Calculated properties

[WC] Sc₅PtNi₄(101) surface [P4/mmm, tetragonal], 9.3 Å film: WF = 3.11 eV
[r²SCAN] Sc₃SiN(100) surface [P4/mbm, tetragonal], 9.1 Å film: WF = 2.42 eV
[GGA-PBEsol] CaPtGa2 [Cmcm], (001) surface, 3.5 Å film: WF = 3.62 eV
[HSE06] CaRhSn2, (001) film, about 15 Å thick, with Ga for the outermost Sn: WF = 4.00 eV
[r²SCAN] Sr₂Au₂Bi, (110)-oriented slab, about 14 Å thick (on the ordered crystal's own axes) (remark: doubtful): WF = 2.53 eV
[LDA] TiNb(001) surface [P4/nmm, tetragonal], 19.3 Å film: WF = 3.59 eV
[r²SCAN+SOC] RuGeSi [P4/nmm], (001) surface, 21.5 Å film: WF = 4.82 eV
[HSE06] MnAsSe₄, 2D form: WF = 5.56 eV
[r²SCAN] Ba₃CrN₃(0001) surface [P6₃/m, hexagonal], 8.1 Å film: WF = 2.24 eV
[GGA-PBEsol] FeCo2Ni [R3m], (11-20) surface, 6.2 Å film: WF = 4.48 eV
[GGA-PBEsol] W₂ReMoS₆Se₂, 2D form (remark: doubtful): WF = 4.39 eV
[HSE06] YNiSiN, (100)-oriented slab, about 7 Å thick (on the ordered crystal's own axes), with Cu for the outermost Ni: WF = 3.74 eV
[HSE06] NbSn₂S₆, neutral S-on-Sn antisite defect in a sheet, 27-atom cell (remark: doubtful): WF = 5.67 eV
[r²SCAN+SOC] Ag2Cu5 [R-3m], (10-11) surface, 11.5 Å film: WF = 4.45 eV
[GGA-PBEsol] AuCuNi₃Sn₂(010) surface [Cm, monoclinic], 5.9 Å film: WF = 4.61 eV
[GGA-PBEsol] W₃Si₄(100) surface [I4/mmm, tetragonal], 4.8 Å film: WF = 4.69 eV
[r²SCAN] AuAg₄(110) surface [I4/m, tetragonal], 4.5 Å film: WF = 4.12 eV
[r²SCAN] Ca, (0001)-oriented slab, about 13 Å thick, with La for the outermost Ca: WF = 2.94 eV
[r²SCAN] Sc₂CoSi₂(100) surface [P4/mbm, tetragonal], 6.1 Å film: WF = 3.39 eV
[r²SCAN] NiPt [I41/amd], (001) surface, 3.8 Å film: WF = 5.41 eV
[GGA-PBEsol] SrAuBi₂(100) surface [P4/nmm, tetragonal], 9.5 Å film: WF = 3.48 eV
[HISS] Ag₇In₃(100) surface [C2/m, monoclinic], 14.6 Å film: WF = 4.22 eV
[GAM] BaRh₂GeP, (100)-oriented slab, about 8 Å thick, with Ir for the outermost Rh: WF = 3.72 eV
[HSE12] Nb₃Ir₄Zn(110) surface [P4/mmm, tetragonal], 4.0 Å film: WF = 4.53 eV